Calculated properties

a-In–Ga–Zn–O with cation ratio In:Ga:Zn = 2:1:1, Ga atom (bonded to 4 O; 3.17 Å from the defect) at interstitial H (charge -1; as H on metal; nearest metals Ga at 1.8 Å, In at 2.0 Å, Zn at 2.5 Å, In at 3.1 Å and Ga at 3.2 Å); LAK on r²SCAN geometries (remark: such values missed their lab check; a learned potential made the glass; usually not the lowest form at this charge); ⁷¹Ga C_Q 19.7 MHz
amorphous Ga2O3, Ga atom (bonded to 5 O; to 4 O without the defect; 3.55 Å from the defect) at an O vacancy holding one H (charge -1; as H on metal; the missing O was bonded to 3 Ga; nearest metals Ga at 1.3 Å, Ga at 1.6 Å, Ga at 2.6 Å, Ga at 3.5 Å and Ga at 3.5 Å); DFT (r2SCAN) (remark: such values missed their lab check; a learned potential made the glass; metals trap two of the electrons, and in HSE06 such forms are almost never as stable as charge +1); ⁷¹Ga C_Q 31.5 MHz; quadrupole asymmetry parameter η 0.29
a-In–Ga–Zn–O with cation ratio In:Ga:Zn = 1:1:2, Ga atom (bonded to 4 O; 3.36 Å from the defect) at interstitial H (charge -1; as a hydroxyl; nearest metals Ga at 2.4 Å, In at 2.6 Å, Zn at 2.9 Å, Ga at 3.1 Å and Ga at 3.3 Å); DFT (r2SCAN) (remark: such values missed their lab check; a learned potential made the glass; metals trap two of the electrons, and in HSE06 such forms are almost never as stable as charge +1; includes a lasting rearrangement of the glass; the sign means little, as η is near 1); ⁷¹Ga C_Q -7.7 MHz; quadrupole asymmetry parameter η 0.90
indium gallium oxide (amorphous, 1 In per 2 Ga), Ga atom (bonded to 4 O; 3.55 Å from the defect) at an O vacancy holding one H (charge -1; as H on metal; the missing O was bonded to 1 In and 3 Ga; nearest metals In at 2.0 Å, Ga at 2.1 Å, Ga at 2.2 Å, Ga at 2.4 Å and Ga at 3.2 Å); HSE06 on r²SCAN geometries (remark: such values missed their lab check; a learned potential made the glass; metals trap two of the electrons, and in HSE06 such forms are almost never as stable as charge +1); ⁷¹Ga C_Q 17.2 MHz
InGaZnO4 in the amorphous state, Ga atom (bonded to 4 O; 2.69 Å from the defect) at interstitial H (charge +1; as a hydroxyl; nearest metals In at 2.6 Å, Ga at 2.7 Å, Zn at 2.7 Å, Zn at 2.8 Å and Ga at 3.0 Å); HSE06 on r²SCAN geometries (remark: such values missed their lab check; a learned potential made the glass); ⁷¹Ga C_Q 9.0 MHz
amorphous Ga-Zn oxide (Ga:Zn = 5:1), Ga atom (bonded to 5 O; 3.78 Å from the defect) at an O vacancy (charge 0; the missing O was bonded to 3 Ga; nearest metals Ga at 1.6 Å, Ga at 1.6 Å, Ga at 2.3 Å, Ga at 3.3 Å and Ga at 3.7 Å); HSE06 on r²SCAN geometries (remark: such values missed their lab check; a learned potential made the glass); ⁷¹Ga C_Q -14.6 MHz
a-In–Ga–Zn–O with cation ratio In:Ga:Zn = 1:3:2, Ga atom (bonded to 4 O; 3.49 Å from the defect) at an O vacancy holding one H (charge -1; as H on metal; the missing O was bonded to 1 In and 2 Ga; nearest metals Ga at 1.5 Å, Ga at 1.7 Å, In at 2.7 Å, Zn at 3.1 Å and In at 3.5 Å); LAK on r²SCAN geometries (remark: such values missed their lab check; a learned potential made the glass; metals trap two of the electrons, and in HSE06 such forms are almost never as stable as charge +1); ⁷¹Ga C_Q -13.9 MHz
a-In–Ga–Zn–O with cation ratio In:Ga:Zn = 1:2:1, Ga atom (bonded to 4 O; 3.24 Å from the defect) at an O vacancy (charge +2; the missing O was bonded to 2 Ga and 1 Zn; nearest metals Zn at 2.2 Å, Ga at 2.3 Å, Ga at 2.3 Å, Ga at 3.0 Å and Ga at 3.2 Å); DFT (r2SCAN) (remark: such values missed their lab check; a learned potential made the glass); ⁷¹Ga C_Q 8.9 MHz; quadrupole asymmetry parameter η 0.50